Simulation summary

## amorphous multicomponent oxide with In, Ga and Zn cations in a mole ratio of 2:3:1, In atom (with a share of the trapped electrons; neighbours O at 2.09, 2.24, 2.32, 2.36 and 2.43 Å; nearest metal Ga at 2.66 Å; 1.85 Å from the defect) at an O vacancy (charge 0; the missing O was bonded to 2 In and 2 Ga; nearest metals Ga at 1.6 Å, In at 1.8 Å, In at 2.5 Å, Ga at 2.8 Å and Zn at 2.9 Å)
r2SCAN meta-GGA results
remark: such values missed their lab check, which had only other elements; a learned potential made the glass
quadrupole coupling C_Q of ¹¹⁵In: -314 MHz
field-gradient asymmetry η: 0.51

## amorphous multicomponent oxide with In, Ga and Zn cations in a mole ratio of 1:2:1, In atom (neighbours O at 2.08, 2.12, 2.22, 2.26 and 2.34 Å; nearest metal Ga at 2.98 Å; 3.16 Å from the defect) at an O vacancy holding one H (charge 0; as H on metal; the missing O was bonded to 2 In and 1 Ga; nearest metals Ga at 2.0 Å, In at 2.1 Å, In at 2.2 Å, In at 3.2 Å and Zn at 3.3 Å)
HSE06 on r2SCAN geometries results
remark: a learned potential made the glass; it may ionize in a larger cell; this form is never the stable one in HSE06
net s spin on the atom (in its PAW sphere): 0.039 electrons
net p spin on the atom (in its PAW sphere): 0.017 electrons
net d spin on the atom (in its PAW sphere): 0.004 electrons

## rhodium monosilicide (space group Pnma), I(i) diffusion, at the energy minimum I displaces one Si atom and sits on its lattice site
RPBE on rescaled r2SCAN geometries results
remark: not checked against measurements; the lowest interstitial has a host atom off its site, which may take a high barrier to reach; the small cell strains the interstitial, raising its energy; the small cell strains the saddle, raising its energy; a lower path may have been missed
migration barrier for diffusion along [010] (without zero-point energy): 2.54 eV
migration barrier for diffusion along [010] (with zero-point energy from r2SCAN): 2.52 eV

## polar orthorhombic (Pca21) ZrO2 with Mg on 6.25% of the cation sites and W on 6.25% of the cation sites, stress-free, one quasi-random Zr28Mg2W2O64 cell, single domain, axis 1 the long one and 3 along the polarization as counted from fluorite
HSE06 hybrid DFT results
remark: not checked against measurements
elastic constant C44: 82 GPa
elastic constant C55: 65 GPa
elastic constant C66: 105 GPa

## intermediate in the aqueous cleavage of the Si-O bond of Si(CH3)2(OH)-OSi(OH)3 (a cluster model of a low-k organosilicate) by F⁻, 3 further explicit waters, etchant at 1 mol/L, associative path; at this point: adduct
ωB97M-V/SMD//B3LYP-D4 results
Si-O Wiberg bond order (bond to the leaving group): 0.68
intrinsic atomic orbital charge on the central Si: 1.70 e
intrinsic atomic orbital charge on the leaving O: -1.01 e
Si-F Wiberg bond order (new bond): 0.39

## vacancy-compensated La-doped ZrO2 in the antipolar Pbca structure, 12.5% La on cation sites, 3.12% V_O on O sites, coherent with the (001) plane of the polar phase at +2% biaxial strain, in its own most stable orientation, one SQS supercell (Zr28La4O62)
r2SCAN meta-GGA results
remark: not checked against measurements; the polar phase is strongly distorted
energy relative to the polar Pca21 film: -11.8 meV per formula unit

## metastable RuAl(110)/O-terminated α-quartz SiO2(0001) coincidence interface with Ni substituting for Al, solute replacing Al, d = 0.5 Å from the interface plane, solute density 1/1.26 nm⁻², coincidence cell 10:6, twist 0°, ε(SiO2) = 1.1%, -1%
r2SCAN meta-GGA results
remark: not checked against measurements; an idealized interface, with no sites tried inside the SiO2; the partner has distorted; the clean interface may be only metastable; the host has moments that may be an artifact; the interface was relaxed in a higher electronic state
segregation energy from a substitutional site in bulk RuAl (negative if bound): -0.23 eV

## wurtzite Ga0.67Sc0.33N(0001) film sandwiched between N-terminated VN(111) electrodes under short-circuit conditions, thickness = 8 cation planes, lower-concentration cation in ordered zigzag chains, misfit strain applied to the rock-salt VN electrodes, abrupt interfaces and a single domain assumed
RPBE on r2SCAN+rVV10 geometries results
remark: the same calculation in HSE06 missed its lab check; an electrode reconstructed
electron barrier (interface that the polarization points away from): 2.41 eV
electron barrier (interface that the polarization points toward): 2.06 eV
hole barrier (interface that the polarization points away from): 0.74 eV
hole barrier (interface that the polarization points toward): 1.09 eV

## pseudomorphic Si0.5Ge0.5 on Si(001), Ge atom (bonded to 2 Si at 2.41 to 2.49 Å and 1 Ge at 2.47 Å; 2.0 Å from the defect's centre; 6.2 Å into the Si0.5Ge0.5 from the interface) at a Ge vacancy (charge -1; spin moment 1 μB; 4.9 Å into the Si0.5Ge0.5 from the interface) in a stack
PBEsol ΔSCF on HSE06 geometries results
remark: atoms' shifts narrowly missed their lab check; one small model of the interface
initial-state part of the Ge 2p shift (relative to the mean line inside the Si0.5Ge0.5 without the defect): -0.52 eV
final-state (screening) part of the Ge 2p shift (relative to the mean line inside the Si0.5Ge0.5 without the defect): -0.20 eV

## O dangling bond (backed by three Hf) with Cl in place of the O near the interface of amorphous HfO2 on monolayer MoS2, at a depth of 2.0 Å in amorphous HfO2 from interface 1
r2SCAN+rVV10 results
remark: one site in one model; shallow levels aren't counted
stable charge across the gap of monolayer MoS2: 0.00 e

## clean platinum (111) surface, ordered monolayer of the phosphonic acid C12H24F3O3P (R-PO(OH)2 → RPO3H* + ½ H2, R = 12,12,12-trifluorododecyl), coverage 5 molecules nm⁻², 1 per surface cell
optB88-vdW on rev-vdW-DF2 geometries results
remark: not checked against measurements; noisy by about 0.05 eV
work function of the uncoated surface: 5.99 eV

## amorphous Al2O3 capped with amorphous HfO2, Hf atom (bonded to 6 O at 2.02 to 2.41 Å; 2.2 Å from the defect's centre; 3.6 Å into the amorphous HfO2 from the interface) at an O vacancy (charge 0; 5.1 Å into the amorphous HfO2 from the interface) in a stack
HSE06 hybrid DFT results
remark: one small model of the interface
intrinsic-atomic-orbital (IAO) charge of Hf (ground state): 1.37 e

## Zr in place of one Si atom 3.3 Å below the Ni/Si-terminated NiSi(010) surface, axes b < a < c
RPBE on rescaled rev-vdW-DF2 geometries results
remark: the same calculation in rev-vdW-DF2 missed its lab check on pure metals; metastable, as a structure with a displaced host atom lies lower
substitution energy (Zr taken from solid Zr, Si returned to solid Si): 0.39 eV
segregation energy (from the like site 5.0 Å deep, negative if this site is favored): -0.52 eV

## amorphous HfO2 surface model (OH coverage = 6.7 nm⁻²), band of the O-H stretch of hydrogen-bonded OH bonded to two Hf (one mode per cell) at the reacting site before the step O-H* + SiMe3(NMe2) → O-SiMe3* + HNMe2, cell area 1.2 nm²
rev-vdW-DF2 results
remark: such values missed their lab check in r2SCAN+rVV10; one small patch, and a learned potential made the glass
harmonic wavenumber: 3329 cm-1

## InGaZnO4 (space group P2/m), Au on Ga's site, Ga and Zn ordered in rows, charge -1, spin 1/2, about Cs symmetry, nucleus: Zn with 5 O at 1.99 to 2.12 Å, 3.13 Å from the atom with the most spin, mean of 2 alike
HSE06 hybrid DFT results
remark: the isotropic part lacks core polarization
isotropic ⁶⁷Zn hyperfine coupling a: -4.11 MHz
axial ⁶⁷Zn hyperfine coupling b (A∥ = a + 2b): 0.07 MHz

## GaAlAs2 (P-4m2) with C on 1.56% of the As sites (3.4×10²⁰ cm⁻³), ordered alloy, periodic array of neutral dopants, at the undoped r2SCAN lattice, no spin-orbit coupling
r2SCAN meta-GGA results
remark: not checked against measurements
shift on doping of the lowest level into which the conduction band edge splits: -0.065 eV
spectral weight of the lowest level into which the conduction band edge splits: 33 %
shift on doping of the second-lowest level into which the conduction band edge splits: 0.024 eV
spectral weight of the second-lowest level into which the conduction band edge splits: 50 %
shift on doping of the third-lowest level into which the conduction band edge splits: 0.075 eV
spectral weight of the third-lowest level into which the conduction band edge splits: 16 %